First-principles data

Compound  Symmetry  Case  Functional  Remark  Result
tetragonal GaBP2  No. 115  +0.5% uniaxial deformation along [001]  WC  -  elastic strain energy 0.225 meV per atom; uniaxial normal stress (compression negative) 0.937 GPa
zincblende MgSe  -  (001) biaxial strain, ε = +1.5%  DFT-PBEsol  -  elastic strain energy 1.405 meV per atom; mean in-plane normal stress in the tension-positive convention 0.561 GPa
orthorhombic NbNi2  No. 63  (001) biaxial strain, ε = +0.8%  SevenNet-0 (machine-learned potential)  -  elastic strain energy 1.583 meV per atom; mean in-plane normal stress in the tension-positive convention 2.351 GPa
HfSn2  Cmcm  -1.5% biaxial strain in the (001) plane  MACE-MPA-0 (machine-learned potential)  -  elastic strain energy 3.896 meV per atom; mean in-plane normal stress in the tension-positive convention -1.838 GPa
B19 TiAu  -  (100) in-plane biaxial strain of -3%, no out-of-plane cell relaxation  DFT (LDA)  doubtful  elastic strain energy 41.09 meV per atom; mean in-plane normal stress in the tension-positive convention -14.47 GPa
BC8 Si  -  -1.5% uniaxial deformation along [001]  DFT (r2SCAN)  -  elastic strain energy 2.431 meV per atom; uniaxial normal stress (compression negative) -2.828 GPa
monoclinic K2HOCl  No. 11  +1% uniaxial deformation along [001]  DFT (r2SCAN)  -  elastic strain energy 0.199 meV per atom; uniaxial normal stress (compression negative) 0.309 GPa
rhombohedral Na3Ag3Sb2  No. 166  +1% uniaxial deformation along [0001]  DFT (r2SCAN)  -  elastic strain energy 0.316 meV per atom; uniaxial normal stress (compression negative) 0.388 GPa
trigonal HfTi2Te6  No. 162  (0001) biaxial strain, ε = -2%  r2SCAN+D3(BJ)  doubtful  elastic strain energy 7.261 meV per atom
rhombohedral Sc2PbTiO6  No. 146  (0001) biaxial strain, ε = +2.4%  DFT (r2SCAN)  -  elastic strain energy 14.27 meV per atom; mean in-plane normal stress in the tension-positive convention 7.536 GPa
monoclinic MgSnO3  No. 11  (001) biaxial strain, ε = -3%  MACE-MPA-0+D3(BJ) (machine-learned potential)  -  elastic strain energy 11.73 meV per atom; mean in-plane normal stress in the tension-positive convention -4.666 GPa
AlB2-type HfB2  -  +1.5% uniaxial deformation along [11-20]  PET-OMAD-S (machine-learned potential)  -  elastic strain energy 3.455 meV per atom; uniaxial normal stress (compression negative) 7.521 GPa
triclinic PdPtSn2S8  No. 2  (100) biaxial strain, ε = +2.4%  rev-vdW-DF2  -  elastic strain energy 12.02 meV per atom; mean in-plane normal stress in the tension-positive convention 3.718 GPa
rhombohedral CdZn3Se2Te2  No. 160  +2.25% uniaxial deformation along [11-20]  PET-OMat-S (machine-learned potential)  -  elastic strain energy 2.273 meV per atom; uniaxial normal stress (compression negative) 1.154 GPa
orthorhombic GaAl3N4  No. 38  -1% uniaxial deformation along [100]  r2SCAN-L  -  elastic strain energy 1.166 meV per atom; uniaxial normal stress (compression negative) -3.337 GPa
rhombohedral KTlPb2Cl6  No. 146  (10-10) biaxial strain, ε = +3%  PET-MAD-S 1.6 (machine-learned potential)  -  elastic strain energy 3.744 meV per atom; mean in-plane normal stress in the tension-positive convention 0.596 GPa